YSc2In3N6 (I4mm) by PET-OMAD-S (machine-learned potential) => bulk modulus 177 GPa
WMo2VTe8 (Pm, #6) by rev-vdW-DF2 => average DOS within approximately ±0.4 eV of the Fermi level 0.412 states/eV per atom
HfSn3O8 (Pmmm, #47), +1.5% (010) biaxial strain by DFT (PBE) => energy difference ΔE with respect to the unstrained lattice 8.226 meV/atom, mean in-plane stress σ_∥ (positive = tensile) 6.552 GPa
Co6GeSi2 (P-62m, #189), in the unit cell of Pd6GeSi2 by DFT (PBE) => mean nearest-neighbor separation 2.511 Å, mean first-shell distance ⟨R⟩ for the Co site 2.792 Å
NbW3S8 (Pmm2, #25) by optB88-vdW => calculated energy band gap 0.00 eV
Nb6CoCu (Pm-3, #200), -0.8% uniaxial deformation along [001] by revTPSS => average DOS within approximately ±0.2 eV of the Fermi level 0.961 states/eV per atom
TiCo6Ge6 (P6/mmm, #191) by WC => average DOS within approximately ±0.4 eV of the Fermi level 0.754 states/eV per atom
Pb2SeSO6 (Pm, #6), -1% (010) biaxial strain by DFT (PBEsol) => maximum first-shell bond length around lead 3.007 Å, ε_zz (z normal to the (010) plane) 0.721 %